{"compound": "NbTaSnSe6", "space_group": "P3m1", "method": "r²SCAN+rVV10", "formation energy [eV per atom]": -0.73}
{"compound": "triclinic Hf2SnSTeSe4", "space_group": "P1", "method": "r²SCAN+D3(BJ)", "remark": "doubtful: it relaxed to a cell whose proportions differ from the given one's by over 8%", "formation energy [eV per atom]": -1.09}
{"compound": "monoclinic Cs4Au2HCl", "space_group": "P2/m", "method": "DFT-HSE06", "formation energy [eV per atom]": -0.68}
{"compound": "monoclinic BiInS3", "space_group": "P2_1/m", "method": "PET-OMat-S (machine-learned potential)", "formation energy [eV per atom]": -0.45}
{"compound": "monoclinic Mg3CdO4", "space_group": "C2/m", "method": "DFT-r2SCAN", "formation energy [eV per atom]": -2.48}
{"compound": "tetragonal RuIrGa2", "space_group": "P4/mmm", "method": "PET-OMAD-S (machine-learned potential)", "formation energy [eV per atom]": -0.41}
{"compound": "Al2B", "space_group": "R-3m", "method": "r²SCAN+D3(BJ)", "formation energy [eV per atom]": 0.02}
{"compound": "orthorhombic Cu2CdHfS2Se2", "space_group": "Fmm2", "method": "MS-PBEl", "remark": "doubtful: it includes the strain energy of another functional's geometry", "formation energy [eV per atom]": -0.61}
{"compound": "rhombohedral LuCuSe2", "space_group": "R-3m", "method": "DFT-r2SCAN", "formation energy [eV per atom]": -1.25}
{"compound": "tetragonal GeSnSe2", "space_group": "P4/mmm", "method": "SevenNet-l3i5 (machine-learned potential)", "formation energy [eV per atom]": -0.30}
{"compound": "Zn5SnSi", "space_group": "P4/mmm", "method": "r²SCAN+SOC", "formation energy [eV per atom]": 0.21}
{"compound": "trigonal strontium zinc oxide (SrZnO2)", "space_group": "P3_121", "method": "optB86b-vdW", "formation energy [eV per atom]": -2.28}
{"compound": "MnP-type iridium monosilicide", "space_group": "Pnma", "method": "DFT (LDA)", "remark": "doubtful: it includes the strain energy of another functional's geometry", "formation energy [eV per atom]": -0.72, "measured": "formation enthalpy -133.89 kJ/mol"}
{"compound": "InB4As2P3", "space_group": "R3m", "method": "DFT-HSE06", "formation energy [eV per atom]": -0.06}
{"compound": "rhombohedral Pb3ZnS3Te", "space_group": "R3m", "method": "BLYP", "remark": "doubtful: it relaxed to a cell whose proportions differ from the given one's by over 8%", "formation energy [eV per atom]": -0.54}
{"compound": "cubic TaNb", "space_group": "Fd-3m", "method": "DFT-r2SCAN", "formation energy [eV per atom]": 0.01}